First-principles data

clean AlN(10-10), surface N atom (bonded to 3 Al, and to Al of the adsorbate; level with the adsorbate-free surface's top heavy atom) beside intact adsorbed AlMe3, adsorption density 1.08 nm⁻² / r2SCAN ΔSCF on r2SCAN+rVV10 geometries (remark: its lab check passed, but had no case like this; at best metastable, as a reacted form is lower) / N 1s XPS binding energy referred to the vacuum level of the surface before adsorption and calibrated to a single measured peak 400.99 eV / XPS chemical shift of N 1s from the substrate component -0.12 eV / initial-state term of ΔE<sub>B</sub>(N 1s) relative to the substrate line -0.30 eV / N 1s core-level shift from the substrate line (final-state part only) 0.18 eV
bare CoSi2(111), ending in a Si-Co-Si trilayer, N atom (in N2; bonded to N, and to Co of the surface) of reacted N2O (split into N2 (on Co) and O (on Si)), coverage 0.91 per nm² / RPBE ΔSCF on r2SCAN+rVV10 geometries (remark: its lab check passed, but had no case like this; other products may be lower) / N 1s BE (vs. E<sub>F</sub>, one-point calibration to experiment) 399.92 eV
amorphous Si<sub>3</sub>N<sub>4</sub> surface with 4.3 NH<sub>2</sub> and 4.3 NH groups per nm², surface N atom (bonded to 2 H and Si, and to Zr of the adsorbate; donating 2 H bonds to N; 0.8 Å below the adsorbate-free surface's top heavy atom) beside intact adsorbed ZrCp(NMe2)3, adsorption density 0.86 nm⁻² / HSE06 ΔSCF on r2SCAN+rVV10 geometries (remark: its lab check passed, but had no case like this; one small patch, and a learned potential made the glass; the surface is metastable, as it has a lower form; partly dissociated, with a bond stretched by over 18%; a bond of the surface opens) / N 1s XPS binding energy referred to the vacuum level of the surface before adsorption and calibrated to a single measured peak 402.77 eV / XPS chemical shift of N 1s from the substrate component 1.70 eV
HfO<sub>2</sub> (amorphous, 6.7 surface OH per nm²), N atom (bonded to 2 C and Zr; accepting an H bond from O) of intact adsorbed Zr(NMe2)4, adsorption density 0.84 nm⁻² / HSE06 ΔSCF on r2SCAN+rVV10 geometries (remark: its lab check passed, but had no case like this; one small patch, and a learned potential made the glass; at best metastable, as a reacted form is lower; a bond of the surface opens) / N 1s XPS binding energy referred to the vacuum level of the surface before adsorption and calibrated to a single measured peak 402.69 eV
gaseous bis(tert-butylamino)silane (SiH2(NHtBu)2), N atom (bonded to H, C and Si; one of 2 alike), isolated molecular species / HSE06 ΔSCF on r2SCAN+rVV10 geometries / nitrogen 1s ionisation energy referred to the vacuum level and calibrated against one measured line 403.54 eV / N 1s chemical shift referenced to the nitrogen atom bonded to 3 H in the free NH<sub>3</sub> molecule -1.98 eV
bare Si(100), with buckled dimers (p(2×2)), N atom (bonded to 2 C and Zr; one of 2 alike) of intact adsorbed Zr(NMe2)4, coverage 0.85 per nm² / HSE06 ΔSCF on r2SCAN+rVV10 geometries (remark: its lab check passed, but had no case like this) / N 1s XPS binding energy referred to the vacuum level of the surface before adsorption and calibrated to a single measured peak 403.02 eV
(101)-oriented α-cristobalite SiO<sub>2</sub> with a single-silanol surface concentration of 4.9 × 10¹⁴ cm⁻², N atom (in a molecule with no bond to the surface; bonded to 2 C and Si; accepting an H bond from O) of intact adsorbed trimethyl(pyrrolidino)silane, adsorption density 0.61 nm⁻² / r2SCAN ΔSCF on r2SCAN+rVV10 geometries (remark: its lab check passed, but had no case like this) / N 1s XPS binding energy referred to the vacuum level of the surface before adsorption and calibrated to a single measured peak 404.11 eV
InGaZnO<sub>4</sub> (amorphous, 6.9 surface OH per nm²), N atom (in C11H24N3Zr; bonded to H, 2 C and Zr; donating an H bond to O) of reacted ZrCp(NMe2)3 (turned into C11H24N3Zr (with H from the slab, on Ga and O)), adsorption density 0.86 nm⁻² / HSE06 ΔSCF on r2SCAN+rVV10 geometries (remark: its lab check passed, but had no case like this; one small patch, and a learned potential made the glass; the surface is metastable, as it has a lower form; other products may be lower) / N 1s XPS binding energy referred to the vacuum level of the surface before adsorption and calibrated to a single measured peak 404.72 eV
TiN(001)/a-ZrO<sub>2</sub>/TiN(001) stack with 5.2 extra O atoms per nm², N atom (bonded to 5 Ti at 1.98 to 2.44 Å; 2.7 Å from the defect's centre; in the electrode's outer plane) at interstitial O (1.9 Å into the amorphous ZrO2 from the electrode's outer plane) in a stack / PBEsol ΔSCF on r2SCAN geometries (remark: atoms' shifts narrowly missed their lab check; one small model of the interface; includes a wider rearrangement of the stack) / N 1s BE (vs. E<sub>F</sub>, calibrated to one measured line) 396.31 eV / N 1s binding energy shift with respect to the average peak position within the electrode without the defect -1.18 eV / initial-state component of the N 1s binding-energy shift, referenced to the average peak position inside the electrode in the defect-free structure -1.06 eV / N 1s final-state shift vs. the mean peak position in the electrode interior in the absence of the defect -0.12 eV
clean (111) surface of iridium, N atom (bonded to 2 C and Si; one of 3 alike) of intact adsorbed SiH(NMe2)3, adsorption density 0.98 nm⁻² / r2SCAN ΔSCF on r2SCAN+rVV10 geometries (remark: its lab check passed, but had no case like this; at best metastable, as a reacted form is lower) / N 1s BE (vs. E<sub>F</sub>, one-point calibration to experiment) 398.76 eV
clean α-Al<sub>2</sub>O<sub>3</sub>(0001), N atom (bonded to 2 C and Hf) of intact adsorbed Hf(NEtMe)4, adsorption density 0.73 nm⁻² / r2SCAN ΔSCF on r2SCAN+rVV10 geometries (remark: its lab check passed, but had no case like this) / N 1s XPS binding energy referred to the vacuum level of the surface before adsorption and calibrated to a single measured peak 402.52 eV
clean TiN(100), N atom (in N2; bonded to N, and to Ti of the surface) of reacted N2O (split into N2 (on Ti) and O (on Ti)), adsorption density 0.86 nm⁻² / PBEsol ΔSCF on r2SCAN+rVV10 geometries (remark: its lab check passed, but had no case like this; other products may be lower) / N 1s BE (vs. E<sub>F</sub>, one-point calibration to experiment) 400.34 eV / XPS chemical shift of N 1s from the substrate component 2.91 eV